Simulation summary

In migration in bulk Ru
functional: PBEsol
remark: the same calculation in r2SCAN missed its lab check
energy difference between substitutional In and the most stable state of In there: 0.00 eV
energy of the In_Ru–V_Ru pair relative to the most stable In state there: 2.49 eV

diffusion of In along the Σ11 (113)[1-10] symmetric tilt GB in fcc Cu
functional: RPBE
remark: the same calculation in r2SCAN missed its lab check
energy difference between substitutional In and the most stable state of In there: 0.00 eV
energy of the In_Cu–V_Cu pair relative to the most stable In state there: 0.40 eV